DFT results

Ni3TeO6 in #146, -3% equibiaxial strain in (0001), other strain components zero by DFT-PBEsol (remark: doubtful: the gap is so narrow that the bands may be inverted) => orientationally averaged effective hole mass (harmonic average) 2.520 m_0
antifluorite K2Se in Fm-3m by r2SCAN+D3(BJ) => calculated smallest valence-to-conduction band gap at the same k-point 2.752 eV
ordered Ge1.5Si1.5N4 in #146 by DFT-PBEsol (remark: doubtful) => orientationally averaged effective hole mass (harmonic average) 1.488 m_0
MgScAlO4 in #160, uniaxial [11-20] strain of -0.8% by DFT-PBEsol => lattice constant a 3.242 Å, unit-cell edge length c 24.89 Å, theoretical density 3.542 g/cc, average distance from each atom to its closest neighbor 1.928 Å, shortest Mg nearest-neighbour distance 1.947 Å, maximum distance from Mg to its first-shell neighbors 1.978 Å
Ti2HfMoSi4 in #25, 4 GPa by DFT-PBE (remark: doubtful) => mean density of states in a window of roughly ±0.2 eV centred on EF 0.604 states/eV per atom
TiAl in #187, +1% equibiaxial strain in (0001) by PET-OMat-S (machine-learned potential) => strain energy 2.021 meV atom⁻¹, ⟨σ∥⟩ (tension positive) 1.828 GPa
Zr2SeTe3 in P3m1, -2.4% uniaxial strain along [1-100] by DFT (LDA) => mean density of states in a window of roughly ±0.4 eV centred on EF 0.457 states/eV per atom
Sc2BiAlO6 in #146 by DFT-PBE => electron effective mass m* 0.90 m_0
La2ScBiO6 in P4/mmm, at 3 GPa by DFT-PBEsol => mean density of states in a window of roughly ±0.2 eV centred on EF 0.449 states/eV per atom
CuAu-I ordered InGaAs2 in P-4m2, at 6 GPa by DFT (LDA) => lowest zone-center optical phonon frequency (negative if imaginary) 44.49 cm⁻¹
MoSi2-type OsAl2 by DFT-PBEsol => mean atomic volume 13.8 Å3/atom
zincblende SnC by SevenNet-l3i5 (machine-learned potential) => polycrystalline shear modulus in the Voigt-Reuss-Hill approximation 66.04 GPa, Young's modulus (Voigt–Reuss–Hill average) 169.3 GPa, C11 182.5 GPa, C12 103.0 GPa, C44 92.80 GPa, isotropic Poisson ratio (VRH) 0.282